Formula	Space group	System	Method	Result	experimental value
Zr3BiTe	P21/m	-	r2SCAN+rVV10	wavelength (dip in reflectance) 410 nm; reflectance (dip in reflectance) 40 %	-
Fe₄Ni	Fmmm, no. 69	-	r²SCAN	bulk modulus 181 GPa	Fe0.8Ni0.2 (alloy, ε (hcp), P63/mmc): bulk modulus 171.8 GPa (high-pressure phase, extrapolated to zero pressure, diamond-anvil XRD)
BaNiCo₃O₈	R3̄m, no. 166	-	r2SCAN+U	site moments (Ni) -1.52 μB; site moments (Co) 0.85 μB	-
Ba₄Fe₂S₄I₅	I4/m, no. 87	-	r2SCAN+rVV10	mean Bader basin volume (Ba) 27.6 Å³; mean Bader basin volume (Fe) 11.3 Å³; mean Bader basin volume (S) 27.9 Å³; mean Bader basin volume (I) 48.4 Å³	-
Ag₂PbCl₄	C2/m, no. 12	-	r2SCAN+rVV10	volume 26.6 Å³/atom	-
K₂BaThO₄	P2/m, no. 10	-	HSE	calculated least direct gap 4.45 eV; calculated band gap with spin-orbit coupling 4.31 eV; calculated least direct gap with spin-orbit coupling 4.31 eV	-
SrRh₂Si	Pmmn, no. 59	-	r²SCAN	interband ε2 (0.5 eV) 35; interband ε2 (0.75 eV) 35; interband ε2 (1 eV) 26; interband ε2 (1.25 eV) 23; interband ε2 (1.5 eV) 20; interband ε2 (2 eV) 16	-
MgAu₂	Cmcm, no. 63	-	r²SCAN	unscreened plasma energy of free electrons 7.78 eV; least unscreened plasma energy over polarisations 7.64 eV; plasmonic quality −ε1/ε2 at 633 nm 2.5; sunlight absorbed by an opaque piece 20 %; daylight through a 10 nm film 43 %; width of hyperbolic range 0.00 eV	-
Cd₄Al₆O₁₂Te	I4̄3m, no. 217	-	r²SCAN	field gradient Vzz (Cd) -0.68 ×10²¹ V/m²; field gradient's asymmetry (Cd) 0.00; field gradient Vzz (Al) 0.56 ×10²¹ V/m²; field gradient's asymmetry (Al) 0.00; quadrupole coupling size (Al) 1.98 MHz; highest NQR line (Al) 0.594 MHz	-
Ca₂Rh₃As₄	Fmmm, no. 69	-	r²SCAN	states at the Fermi level per eV per atom of its element (Ca 3d) 0.17; states at the Fermi level per eV per atom of its element (Rh 4d) 0.76; states at the Fermi level per eV per atom of its element (As 4s) 0.020; states at the Fermi level per eV per atom of its element (As 4p) 0.40	-
ScMg₂Co	P4mm, no. 99	-	r²SCAN	permittivity at 633 nm (ε1) -0.79; permittivity at 633 nm (ε2) 16	-
cesium molybdenyl iodate	Pna2₁, no. 33	-	r²SCAN	energy above hull 0.0 meV/atom; cohesive energy 4.24 eV/atom; density 4.85 g/cm³; formation energy with spin-orbit coupling -1.502 eV/atom	-
Bi₃In₅O₁₂	Ia3̄d, no. 230	-	r²SCAN	distance to the next valence band 0.00 eV	-
Ru₂TaIn	P4/mmm, no. 123	99Ru Mössbauer resonance	r²SCAN	isomer shift against Ru metal (Ru) -0.42 mm/s; quadrupole coupling (Ru) -0.24 mm/s; field gradient Vzz (Ru) -3.13 ×10²¹ V/m²; field gradient's asymmetry (Ru) 0.36	-
Cs₂Cu₂PdBr₆	C2/m, no. 12	-	r2SCAN + SOC	valence spin splitting 0.00 meV; valence spin splitting coefficient α 0.00 eV Å; conduction spin splitting 0.00 meV; conduction spin splitting coefficient α 0.00 eV Å	-
RhPd2Bi4	C2/m	-	r²SCAN	colour CIELAB (L*) 84; colour CIELAB (a*) 2; colour CIELAB (b*) 4; colour CIELAB (C*) 5	-
C7H14ClN10NdO6	P-1	-	r2SCAN+rVV10 shifted to the HSE06 gap	refractive index at 589 nm (at 33° from a) 1.59; refractive index at 589 nm (at 46° from b) 1.74; refractive index at 589 nm (at 40° from c) 1.81	-
KLiRuF₆	P312, no. 149	-	r²SCAN	density 3.17 g/cm³	-
AcNiSi₃	I4mm, no. 107	-	r²SCAN	nearest neighbours (Ni–Si) 2.37 Å; nearest neighbours (Ac–Si) 3.21 Å	-
GaTi₈N₄	I4/m, no. 87	-	r²SCAN	plasma frequency 2.67 eV; rms Fermi velocity 2.60 ×10⁵ m/s; resistivity times mean free path 19.3 ×10⁻¹⁶ Ω m²; lowest plasma frequency 1.88 eV; highest plasma frequency 3.77 eV; resistivity times mean free path along best axis 10.5 ×10⁻¹⁶ Ω m²	-
Ba8NSe3S3	R-3m	-	r2SCAN+rVV10	plasma frequency 0.42 eV; rms Fermi velocity 1.45 ×10⁵ m/s; resistivity times mean free path 461 ×10⁻¹⁶ Ω m²; lowest plasma frequency 0.39 eV; highest plasma frequency 0.43 eV; resistivity times mean free path along best axis 434 ×10⁻¹⁶ Ω m²	-
C₁₉H₁₅OP	P1̄, no. 2	-	HSE	calculated band gap 3.19 eV	-
Sc₅RuZn₄	P4/mmm, no. 123	-	r²SCAN	absorption of a small sphere in water (400 to 700 nm) 17 μm²/μm³; absorption of a small sphere in water (700 to 1350 nm) 7.6 μm²/μm³	-
Ti5Ru6Zn	Immm	-	r²SCAN	formation energy -0.72 eV/atom	-
W2MnFe3	R-3m	-	r²SCAN	resistivity times mean free path along worst axis 43.3 ×10⁻¹⁶ Ω m²	-
Y₃AsSe₆	Cmc2₁, no. 36	-	HSE	calculated least direct gap 1.69 eV; calculated band gap with spin-orbit coupling 1.60 eV	-
CaSb10O10S6	C2/c	121Sb Mössbauer spectrum	r²SCAN	mean isomer shift against InSb -4.06 mm/s	-
C₄H₁₂N₄O₆	C2/c, no. 15	-	r2SCAN+rVV10	gap slope with pressure -22.4 meV/GPa; calculated gap slope with log volume 0.35 eV; calculated least direct gap slope with log volume 0.35 eV; hydrostatic bulk modulus 15.6 GPa	-
Tl₂U₃HfO₁₂	R3̄m, no. 166	-	r²SCAN	distance to the next valence band 0.05 eV	-
ZnSc₆Se₅	C2/m, no. 12	-	r²SCAN	width of hyperbolic range 0.00 eV; mean interband ε2 from 800 to 2500 nm 17	-
TiNbIn	C2/m, no. 12	-	r²SCAN	states at the Fermi level 0.72 per eV per atom	-
MgSnN	C2/m, no. 12	-	r2SCAN+rVV10	plasma frequency 5.00 eV; rms Fermi velocity 9.98 ×10⁵ m/s; resistivity times mean free path 20.2 ×10⁻¹⁶ Ω m²; lowest plasma frequency 1.75 eV; highest plasma frequency 6.00 eV; resistivity times mean free path along best axis 14.1 ×10⁻¹⁶ Ω m²	-